Q: What does DFT-PBEsol give for Li₂BiSbTe₄ (space group No. 10) (remark: doubtful)?
A: The total (electronic + ionic) dielectric constant is 89.7.

Q: What does GFN1-xTB (tight binding) give for beryllium cadmium telluride (Be₄CdTe₅) (space group No. 119) (+1.6% uniaxial strain along [001], other dimensions held) (remark: without LO-TO splitting)?
A: The highest optical phonon frequency at Γ is 622 cm-1.

Task: estimate the DFT-r2SCAN result for HfMnAu₄ intermetallic (space group No. 123).
Answer: density of states within about 0.2 eV of the Fermi energy 0.344 states/eV per atom, spin polarization P close to the Fermi level 15.30 % and largest local spin magnetic moment μ_spin 4.325 μB

Task: estimate the optB88-vdW result for zirconium zinc germanide (Zr₂ZnGe) (space group No. 123) (remark: doubtful: it includes the strain energy of another functional's geometry).
Answer: heat of formation -0.35 eV atom⁻¹

Task: estimate the DFT-PBEsol result for Ta₃WCo₂ intermetallic (space group No. 42) (+1.5% biaxial strain in the (001) plane, other dimensions held).
Answer: density of states within about 0.2 eV of the Fermi energy 0.883 states/eV per atom, energy relative to the unstrained structure 11.29 meV per atom and average in-plane stress (σ_xx + σ_yy)/2 (tensile > 0) 7.890 GPa

Q: What does PET-OMat-S (machine-learned potential) give for magnesium cadmium zinc sulfide (Mg₃Cd₂ZnS₆) (space group No. 115)?
A: The G_H is 20.28 GPa, the Young's modulus (Voigt–Reuss–Hill average) is 54.29 GPa, the C11 is 89.39 GPa, the C12 is 30.79 GPa, the C13 is 48.04 GPa and the C33 is 71.93 GPa.

Q: What does revTPSS give for sodium iron bismuth oxide (NaFe₂BiO₆) (space group No. 146)?
A: The magnetization M is 0.72 μ_B/atom.

Task: estimate the DFT-r2SCAN result for cadmium zinc indium oxide (CdZn₂In₂O₆) (space group No. 160).
Answer: heat of formation -1.57 eV atom⁻¹

Task: estimate the PET-OMat-S (machine-learned potential) result for Hf2ZrRuN4 (space group P4mm) (remark: without LO-TO splitting).
Answer: highest optical phonon frequency at Γ 748 cm-1

Task: estimate the DFT-r2SCAN result for Ta4GaC2As (space group P-6m2).
Answer: D_calc 13.03 g/cm^3, average nearest-neighbor distance ⟨d_NN⟩ 2.327 Å, lattice parameter along the a axis 3.242 Å, c-axis length 12.49 Å and avg. NN distance at the Ga site (12 neighbors) 3.017 Å

Q: What does DFT-PBEsol give for Ca₂CdAl₇ intermetallic (space group No. 99)?
A: The mean atomic volume is 20.9 Å³/atom.

Task: estimate the MACE-MPA-0 (machine-learned potential) result for Ni₂Co₃ intermetallic (space group No. 166).
Answer: lowest q = 0 optical phonon frequency ν_opt (minus sign if imaginary) 90.26 cm-1

Task: estimate the DFT-PBEsol result for Pt3Ag2 (space group P-3m1).
Answer: lowest q = 0 optical phonon frequency ν_opt (minus sign if imaginary) 33.21 cm-1

Q: What does DD-r²SCANH give for SrCaAuSb (space group F-43m) (+1.5% uniaxial strain along [100])?
A: The calculated band gap is 0.79 eV.

Task: estimate the PET-OMAD-S (machine-learned potential) result for Zn₂PBr (space group No. 115).
Answer: G_H 20.98 GPa, Young's modulus (Voigt–Reuss–Hill average) 55.14 GPa, C11 106.9 GPa, C12 17.87 GPa, C13 35.22 GPa and C33 61.53 GPa

Q: What does DFT-PBEsol give for lead manganese oxide (PbMn₂O₆) (space group No. 162) (remark: not the ground state)?
A: The heat of formation is -1.49 eV atom⁻¹.

Task: estimate the DFT-PBEsol result for BaCaMo2N2 (space group P-4m2).
Answer: lowest q = 0 optical phonon frequency ν_opt (minus sign if imaginary) 86.31 cm-1, ρ_ab (phonon-limited, 300 K) 18.00 micro-ohm cm, electron-phonon mass enhancement parameter λ 0.285 and conduction-electron mean free path at 300 K 9.523 nm

Task: estimate the DFT-r2SCAN result for copper manganese indium telluride (CuMn₂InTe₄) (space group No. 121) (remark: without LO-TO splitting).
Answer: highest optical phonon frequency at Γ 192 cm-1

Task: estimate the DFT-PBEsol result for hafnium oxide (HfO₂) (space group No. 137) (remark: doubtful: two programs disagree under PBEsol).
Answer: lowest q = 0 optical phonon frequency ν_opt (minus sign if imaginary) 78.05 cm-1

Task: estimate the HSE06+D3 result for rhodium aluminum bromide (RhAlBr₆) (space group No. 5) (on the lattice of RhAlCl6).
Answer: calculated lowest direct bandgap 2.932 eV

Q: What does DFT-r2SCAN give for rock-salt ZnO (-1.5% uniaxial strain along [111], other dimensions held)?
A: The calculated band gap is 1.63 eV.
In experiments on unstrained ZnO (phase not stated), the band gap is 3.37 eV (direct, bulk, approximate).

Q: What does DFT-HSE06 give for nickel indium antimonide (Ni₂InSb) (space group No. 187) (remark: without LO-TO splitting)?
A: The highest optical phonon frequency at Γ is 262 cm-1.

Task: estimate the DFT-HSE06 result for Be₂SnSiAs₄ (space group No. 82) (+1.6% biaxial strain in the (110) plane).
Answer: c-axis length 11.13 Å, D_calc 4.599 g/cm^3, average nearest-neighbor distance ⟨d_NN⟩ 2.330 Å, shortest Si–neighbor distance in the first coordination shell 2.388 Å, longest Si–X distance (X = first-shell neighbor) 2.403 Å and strain component in the direction normal to (110) -0.676 %

Task: estimate the DFT (LDA) result for scandium indium oxide (Sc₂In₂O) (space group No. 166).
Answer: density of states within about 0.2 eV of the Fermi energy 0.437 states/eV per atom

Task: estimate the DFT-PBEsol result for rubidium aluminum bromide (RbAlBr₆) (space group No. 1).
Answer: θ_D from the mean sound velocity 86.77 K

Task: estimate the PET-MAD-S 1.6 (machine-learned potential) result for HfTiAl₂ intermetallic (space group No. 123) (+3% shear strain between [001] and [110]).
Answer: energy relative to the unstrained structure 5.176 meV per atom and shear stress τ 3.210 GPa

Task: estimate the r²SCAN+SOC result for Sn₄SiGe₅ (space group No. 8).
Answer: density of states within about 0.2 eV of the Fermi energy 0.017 states/eV per atom

Q: What does PBE0 give for Mg₃O₂Se (space group No. 9)?
A: The mean atomic volume is 15.4 Å³/atom.

Task: estimate the DFT-PBEsol result for V5Pt (space group Cmmm).
Answer: compression modulus 228 GPa

Task: estimate the SevenNet-l3i5 (machine-learned potential) result for Mg₂Zn₂S₃Te (space group No. 160) (+1.5% biaxial strain in the (0001) plane, other dimensions held).
Answer: lowest q = 0 optical phonon frequency ν_opt (minus sign if imaginary) 36.98 cm-1

Q: What does SOGGA give for In4S4TeSe (space group Imm2) (remark: doubtful: it includes the strain energy of another functional's geometry)?
A: The heat of formation is -0.45 eV atom⁻¹.

Task: estimate the DFT-HSE06 result for zirconium gold germanide (Zr₄AuGe) (space group No. 97).
Answer: mean atomic volume 20.6 Å³/atom